DFT-PBEsol predicts that sulfur replacing chlorine in a sheet of Cl1 Li1 O2 (1 in 8) (remark: doubtful) has an IP of 4.27 eV. DFT-HSE06 predicts that the (0 0 1) In1 Se4 Y5 surface (I4/m, tetragonal) (8.7 Å film) has an IP of 3.11 eV. rev-vdW-DF2 predicts that a 2D form of Hf1 Pt2 S2 Se4 (C2/m, monoclinic) (2 layers) has an IP of 5.50 eV. TASK gives the (0 1 0) Al1 In1 Te3 surface (Cc, monoclinic) (6.4 Å film) an IP of 5.62 eV. DFT-HSE06 predicts that a film, in (110) orientation, of ordered Cd0.5Zn0.5S (about 10 Å thick ({21-30} on the underlying hexagonal axes)) has an IP of 6.56 eV. HSE03+SOC predicts that a sheet of HfTeSe4 (C2/m) (1 layer) has an IP of 5.82 eV. DFT-PBEsol predicts that the (1 0 0) Au1 S2 Tl1 surface (P4/mbm, tetragonal) (7.4 Å film) has an IP of 5.17 eV. vdW-DF2 predicts that the (010) surface of Cu2GeO3 (Cc) (15.9 Å film) (remark: doubtful: the cells may differ in a second way, such as a distortion that only some of them made, so their differences needn't come from the stated change) has an IP of 5.74 eV.